First-principles data

Compound	Space group	Method	Result
CoRh2	P-3m1	r2SCAN meta-GGA	Co 3d PDOS per atom integrated over occupied states 7.6; Co 3d-band center vs. EF (occupied states) -2.96 eV; Rh 4d PDOS per atom integrated over occupied states 8.2; Rh 4d-band center vs. EF (occupied states) -3.03 eV
gadolinium oxyorthosilicate	C2/c	r2SCAN meta-GGA	O 2p PDOS per atom integrated over occupied states 5.0; normalized first moment of the occupied O 2p projected density of states about the VBM -2.04 eV
AgTa(PO4)2	C2/m	r2SCAN meta-GGA	O 2p PDOS per atom integrated over occupied states 5.0; normalized first moment of the occupied O 2p projected density of states about the VBM -4.25 eV
Sc3ZrSn2C2	P3m1	r2SCAN meta-GGA	Sc 3d PDOS per atom integrated over occupied states 1.7; Zr 4d PDOS per atom integrated over occupied states 2.9; Sn 5s PDOS per atom integrated over occupied states 1.5; Sn 5s-band center vs. EF (occupied states) -7.20 eV; Sn 5p PDOS per atom integrated over occupied states 2.9; Sn 5p-band center vs. EF (occupied states) -2.50 eV
LaGa5	I4/mmm	r2SCAN meta-GGA	La 5d PDOS per atom integrated over occupied states 2.2; La 5d-band center vs. EF (occupied states) -2.72 eV; La 4f PDOS per atom integrated over occupied states 0.2; La 4f-band center vs. EF (occupied states) -1.69 eV; Ga 4s PDOS per atom integrated over occupied states 1.0; Ga 4s-band center vs. EF (occupied states) -6.90 eV
Sr2Ni3IrGe4	P-4m2	r2SCAN meta-GGA	Ni 3d PDOS per atom integrated over occupied states 8.9; Ni 3d-band center vs. EF (occupied states) -1.95 eV; Ir 5d PDOS per atom integrated over occupied states 8.2; Ir 5d-band center vs. EF (occupied states) -3.12 eV; Ge 4s PDOS per atom integrated over occupied states 1.5; Ge 4s-band center vs. EF (occupied states) -8.90 eV
TiAsSe	Immm	r2SCAN meta-GGA	Ti 3d PDOS per atom integrated over occupied states 2.8; Ti 3d-band center vs. EF (occupied states) -2.18 eV; As 4s PDOS per atom integrated over occupied states 1.7; As 4s-band center vs. EF (occupied states) -10.99 eV; As 4p PDOS per atom integrated over occupied states 3.5; As 4p-band center vs. EF (occupied states) -3.31 eV
Zr2Ta3W	R-3m	r2SCAN meta-GGA	Zr 4d PDOS per atom integrated over occupied states 3.0; Zr 4d-band center vs. EF (occupied states) -1.13 eV; Ta 5d PDOS per atom integrated over occupied states 4.0; Ta 5d-band center vs. EF (occupied states) -1.56 eV; W 5d PDOS per atom integrated over occupied states 5.1; W 5d-band center vs. EF (occupied states) -1.68 eV
CsBiP2S6	P2_1	r2SCAN+rVV10	S 3p PDOS per atom integrated over occupied states 4.6; normalized first moment of the occupied S 3p projected density of states about the VBM -1.98 eV
Rb2BaCeS4	Imma	r2SCAN+rVV10	Rb 4p PDOS per atom integrated over occupied states 6.0; normalized first moment of the occupied Rb 4p projected density of states about the VBM -10.09 eV; Ba 5p PDOS per atom integrated over occupied states 6.0; normalized first moment of the occupied Ba 5p projected density of states about the VBM -11.57 eV; Ce 5d PDOS per atom integrated over occupied states 2.1; Ce 4f PDOS per atom integrated over occupied states 1.0
Ta8O13(SO4)8	R-3	r2SCAN meta-GGA	Ta 5d PDOS per atom integrated over occupied states 2.2; normalized first moment of the occupied Ta 5d projected density of states about the VBM -6.58 eV; S 3p PDOS per atom integrated over occupied states 1.2; normalized first moment of the occupied S 3p projected density of states about the VBM -8.72 eV; O 2p PDOS per atom integrated over occupied states 4.7; normalized first moment of the occupied O 2p projected density of states about the VBM -5.21 eV
Y5Ni2Te2	Cmcm	r2SCAN+rVV10	Te 5p PDOS per atom integrated over occupied states 4.5; Te 5p-band center vs. EF (occupied states) -4.12 eV
delta-lithium aluminate	-	r2SCAN meta-GGA	Al 3p PDOS per atom integrated over occupied states 0.7; normalized first moment of the occupied Al 3p projected density of states about the VBM -3.86 eV; O 2p PDOS per atom integrated over occupied states 5.3; normalized first moment of the occupied O 2p projected density of states about the VBM -2.37 eV
La2CuSi3	Fmmm	r2SCAN meta-GGA	La 5d PDOS per atom integrated over occupied states 2.3; La 5d-band center vs. EF (occupied states) -2.26 eV; La 4f PDOS per atom integrated over occupied states 0.1; La 4f-band center vs. EF (occupied states) -2.04 eV; Cu 3d PDOS per atom integrated over occupied states 9.7; Cu 3d-band center vs. EF (occupied states) -3.67 eV
Ti2RhAl	F-43m	r2SCAN meta-GGA	Ti 3d PDOS per atom integrated over occupied states 2.9; Ti 3d-band center vs. EF (occupied states) -1.57 eV; Rh 4d PDOS per atom integrated over occupied states 8.3; Rh 4d-band center vs. EF (occupied states) -2.99 eV; Al 3p PDOS per atom integrated over occupied states 2.6; Al 3p-band center vs. EF (occupied states) -2.70 eV
CsHgInF6	Imma	r2SCAN meta-GGA	Cs 5p PDOS per atom integrated over occupied states 6.0; normalized first moment of the occupied Cs 5p projected density of states about the VBM -5.84 eV; Hg 5d PDOS per atom integrated over occupied states 9.9; normalized first moment of the occupied Hg 5d projected density of states about the VBM -3.90 eV; In 5s PDOS per atom integrated over occupied states 0.4; normalized first moment of the occupied In 5s projected density of states about the VBM -5.37 eV